First-principles data

Pt₂Co₄NiIr₃Al₁₀ in Cm; MACE-MPA-0 (machine-learned potential); E_form -0.76 eV/atom
TiIrO₄ in I4₁md; BLYP; E_form -2.13 eV/atom
Zr6FeSn2 in P-62m; PET-OMat-S (machine-learned potential); E_form -0.42 eV/atom
CaCu₂Al₂ in P4/nmm; DFT (LDA) (remark: doubtful: it includes the strain energy of another functional's geometry); E_form -0.27 eV/atom
Ta₃TiP₄ in C2; SOGGA (remark: doubtful: it includes the strain energy of another functional's geometry); E_form -1.06 eV/atom
GeBi₂S₂Te₂ in R3m, two-dimensional (2D) nanosheet, 1-layer slab; DFT-r2SCAN (remark: doubtful: it includes the strain energy of another functional's geometry); E_form -0.20 eV/atom
Sn₅S₆ in C2/m; MACE-MPA-0 (machine-learned potential); E_form -0.40 eV/atom
LaRh₂O₆ in P3̄1m; MACE-MPA-0 (machine-learned potential); E_form -1.64 eV/atom
Ti2Pt2S3Se5 in Pm; HSE06+D3(BJ) (remark: doubtful: it includes the strain energy of another functional's geometry); E_form -0.90 eV/atom
CdZn₃S₂Se₂ in Cm; SOGGA (remark: doubtful: it includes the strain energy of another functional's geometry); E_form -0.63 eV/atom
Ca2Pd6Si in R-3m; DFT-HSE06 (remark: doubtful: it includes the strain energy of another functional's geometry); E_form -0.91 eV/atom
ZrTeS₄ in P2/m; MACE-MPA-0+D3(BJ) (machine-learned potential); E_form -0.81 eV/atom
GaAl₂In₂BP₆ in Cm; PET-MAD-S 1.6+D3(BJ) (machine-learned potential); E_form -0.38 eV/atom
IrPdSi₂ in P2₁/m; DFT (LDA) (remark: doubtful: it includes the strain energy of another functional's geometry); E_form -0.70 eV/atom
Na₂LiRhH₆ in Fm3̄m; PET-OMAD-S (machine-learned potential); E_form -0.39 eV/atom
Sr₂VInAl₂S₈ in P4̄2m; vdW-DF; E_form -1.54 eV/atom